r2SCAN meta-GGA gives the lanthanum iridium beryllium hydride LaIrBeH (space group P4/nmm) a ΔEf of -0.57 eV atom⁻¹.
r²SCAN+rVV10 gives the thorium tin iodide ThSnI6 (space group P-31c) a ΔEf of -1.07 eV atom⁻¹.
rev-vdW-DF2 gives PdGeI4 (space group I4/mcm) a ΔEf of -0.12 eV atom⁻¹.
r2SCAN meta-GGA gives Ge4P3H7 (space group R3) a ΔEf of 0.05 eV atom⁻¹.
r2SCAN meta-GGA gives Nb2Co2In intermetallic (space group P4/mbm) a ΔEf of -0.10 eV atom⁻¹.
r2SCAN meta-GGA gives Tl2Pt(CN)4 (space group P-1) a ΔEf of 0.16 eV atom⁻¹.
r²SCAN+U predicts that the lithium nickel iron fluoride Li3NiFe5F18 (space group P321) has a ΔEf of -2.68 eV atom⁻¹.
DFT (PBE) predicts that the yttrium nickel telluride Y6NiTe2 (space group P-62m) has a ΔEf of -0.72 eV atom⁻¹.
r²SCAN+U gives RbFeF5 (space group Cm) a ΔEf of -2.43 eV atom⁻¹.
r2SCAN meta-GGA predicts that the scandium tantalum beryllium carbide Sc2Ta6Be2C9 (space group R-3m) has a ΔEf of -0.69 eV atom⁻¹.
optB86b-vdW gives β-tellurium(I) iodide a ΔEf of -0.06 eV atom⁻¹. In the lab, TeI (α, P-1) shows a formation enthalpy of -7.95 kJ/mol, or -0.0412 eV/atom (298.15 K, vapour pressure).
r2SCAN meta-GGA predicts that Mg5N2S2 (space group R-3m) has a ΔEf of -1.15 eV atom⁻¹.